First-principles data

According to GGA-PBEsol, Ge1 Si5 W3 (Cm) (biaxially strained by -1% in the (010) plane) has a volume of 13.4 Å³/atom.
According to CHGNet 0.3.0+D3(BJ) (machine-learned potential), Mo2 S3 Te1 (Cm) (+2% axial strain in the [001] direction) has a volume of 18.7 Å³/atom.
According to GGA-PBEsol, Cd3 S2 Se1 (C2/m) (biaxially strained by -1.2% in the (001) plane) has a volume of 20.4 Å³/atom.
According to MEAM (force field), PdCo5 (P-6m2) has a volume of 11.8 Å³/atom.